{"compound": "TiTaC", "space_group": "Imma, orthorhombic", "system": "vanadium incorporated on the titanium sublattice, 1 of 8 replaced", "method": "PET-MAD-S 1.6 (machine-learned potential)", "remark": "doubtful: it relaxed to a cell whose proportions differ from the given one's by over 8%", "substitutional energy [eV]": 0.6}
{"compound": "Zn3In2S6", "space_group": "P3m1, trigonal", "system": "lithium incorporated on the zinc sublattice (Li_Zn) (site 3 of 3), 1 of 9 replaced", "method": "r2SCAN+D3(BJ)", "substitutional energy [eV]": -1.1}